| Crystal | Symmetry | Method | net magnetization [Bohr magnetons per atom] |
|---|---|---|---|
| monoclinic La$_6$B$_2$N$_7$ | C2/m, No. 12 | r2SCAN+rVV10 | 0.00 |